We ran DLPNO-CCSD(T)/CBS//B3LYP-D4 plus ωB97M-V/SMD solvation with no outer waters on the reduction [SbOF3(OH)2]²⁻ + 2 H⁺ + 2 e⁻ = [SbF3(OH)2]²⁻ + H2O in aqueous solution (remark: the same calculation in ωB97M-V/SMD missed its lab check; the method's mean absolute error on like measurements is 0.29 V) and found that its standard potential E° vs. SHE is 0.39 V.
We ran G0W0@ωB97X-D3(BJ)//ωB97X-D3(BJ) on gaseous GeH2(NMe2) (name: (dimethylamido)dihydridogermanium) (remark: not checked against measurements) and found that its BE of occupied level 1 (levels counted from the highest, degeneracies grouped) is 7.4 eV, its BE of occupied level 2 (levels counted from the highest, degeneracies grouped) is 8.8 eV, its BE of occupied level 3 (levels counted from the highest, degeneracies grouped) is 9.9 eV, its BE of occupied level 4 (levels counted from the highest, degeneracies grouped) is 11.7 eV, its BE of occupied level 5 (levels counted from the highest, degeneracies grouped) is 12.1 eV and its BE of occupied level 6 (levels counted from the highest, degeneracies grouped) is 12.1 eV.